First-principles data

| Formula | Symmetry | Case | Theory | Remark | Lowest zone-centre optic mode frequency (negative when imaginary) [cm⁻¹] |
|---|---|---|---|---|---|
| Ti4IrNiAl6 | #44 | - | MACE-MPA-0 (machine-learned potential) | - | 75.65 |
| BaRh2O6 | #162 | - | SevenNet-0 (machine-learned potential) | - | 80.70 |
| Co8NiPd | #156 | - | PET-OMat-S (machine-learned potential) | - | 45.11 |
| AsCl3 | R-3 | at 6 GPa | r2SCAN+D3(BJ) | - | 86.97 |
| C8H10INO | #2 | - | rVV10 | - | 46.32 |
| LiTiRhSn | F-43m | - | r²SCAN | - | 184.8 |
| dibarium ferrite (Ba2Fe2O5) | #123 | - | GGA-PBEsol | not the ground state; doubtful | 99.68 |
| AgPd2Zn | #123 | initial space group P4/mmm | optB88-vdW | - | 102.0 |